According to r2SCAN+U, Li₂CdNpF₈ in I4̄ has a volume of 12.2 Å³/atom.